Simulation summary

* tetragonal intermetallic Y3Ru2Pd (space group P4/mmm, #123): DFT-r2SCAN volume 20.1 Å³ per atom
* CaOs4Si2 (space group Cmmm): DFT-r2SCAN mean interband ε2 from 800 to 2500 nm 11
* rhombohedral intermetallic Sc3Pd4Cu (space group R-3m, #166): DFT-r2SCAN plasma frequency 5.22 eV, rms Fermi velocity 5.37 ×10⁵ m/s, resistivity times mean free path 10.5 ×10⁻¹⁶ Ω m², lowest plasma frequency 5.12 eV, highest plasma frequency 5.41 eV, resistivity times mean free path along best axis 9.88 ×10⁻¹⁶ Ω m²
* tetragonal MgAs2 (magnesium arsenide) (space group I4_122, #98): DFT-r2SCAN mean Bader charge (Mg) 1.59 e, mean Bader charge (As) -0.80 e